ZrO₂(1̄11) (monoclinic, hydroxylated, bridging OH at 4.5 nm⁻²), surface Zr atom (bonded to 6 O; 1.4 Å below the adsorbate-free surface's top heavy atom) beside intact adsorbed NH3, at a coverage of 0.75/nm² / r²SCAN ΔSCF on r²SCAN+rVV10 geometries (remark: its lab check passed, but had no case like this; a bond of the surface opens; less sure for a transition metal in a compound) / core-level Zr 3d5/2 binding-energy shift (relative to the substrate's own line): 0.35 eV / initial-state part of the Zr 3d5/2 shift (relative to the substrate's own line): 0.25 eV / final-state (screening) part of the Zr 3d5/2 shift (relative to the substrate's own line): 0.10 eV
clean Ge(100)-p(2×2) surface with asymmetric dimers, Zr atom (bonded to 3 N and 5 C) of intact adsorbed ZrCp(NMe2)3, at a coverage of 0.78/nm² / HSE06 ΔSCF on r²SCAN+rVV10 geometries (remark: not checked against measurements; less sure, as electrons probably drifted into a level that the hole pulls down; less sure for a transition metal in a compound) / core-level Zr 3d5/2 binding-energy shift (relative to Zr bonded to 3 N and 5 C in gaseous ZrCp(NMe2)3): 1.28 eV
hydroxylated anatase TiO2(001), with 4.7 terminal OH per nm², Zr atom (in Cl3Zr; bonded to 3 Cl, and to 2 O of the surface) of the adsorbed product of the step O-H* + ZrCl4 → O-ZrCl3* + HCl, coverage 0.78 per nm² / PBEsol ΔSCF on r²SCAN+rVV10 geometries (remark: not checked against measurements; the real surface's full reconstruction is left out; the product may have lower forms; less sure for a transition metal in a compound) / core-level Zr 3d5/2 binding-energy shift (relative to Zr bonded to 4 Cl in gaseous ZrCl4): -1.72 eV
clean Al(111), Zr atom (bonded to 4 N, and to 2 Al of the surface) of intact adsorbed Zr(NMe2)4, at a coverage of 0.91/nm² / PBEsol ΔSCF on r²SCAN+rVV10 geometries (remark: not checked against measurements; less sure for a transition metal in a compound) / core-level Zr 3d5/2 binding-energy shift (relative to Zr bonded to 4 N in gaseous Zr(NMe2)4, after adding the adsorbate-free surface's work function): -0.64 eV